First-principles data

Within r²SCAN+rVV10, a-Ge20Se59Te21 (remark: a learned potential made the glass; this method failed its lab check; its conductivities tend to be low) is found to have an Allen-Feldman thermal conductivity at 600 K of 0.133 W/m-K.
Within r²SCAN+rVV10, a-Ga30In10Te60 (remark: a learned potential made the glass; this method failed its lab check; its conductivities tend to be low) is found to have an Allen-Feldman thermal conductivity at 100 K of 0.138 W/m-K, an Allen-Feldman thermal conductivity at 150 K of 0.145 W/m-K, an Allen-Feldman thermal conductivity at 200 K of 0.148 W/m-K, an Allen-Feldman thermal conductivity at 250 K of 0.149 W/m-K, an Allen-Feldman thermal conductivity at 400 K of 0.151 W/m-K and an Allen-Feldman thermal conductivity at 500 K of 0.151 W/m-K.
amorphous 71HfO2–19.7MgO–9.3Al2O3 (mol%) was studied in r²SCAN+rVV10 (remark: a learned potential made the glass; this method failed its lab check; its conductivities tend to be low), where its Allen-Feldman thermal conductivity at 600 K equals 1.00 W/m-K.
amorphous 61.5SnO2–18.3Ga2O3–20.1WO3 (mol%) was studied in r²SCAN+rVV10 (remark: a learned potential made the glass; this method failed its lab check; its conductivities tend to be low), where its Allen-Feldman thermal conductivity at 600 K equals 0.857 W/m-K.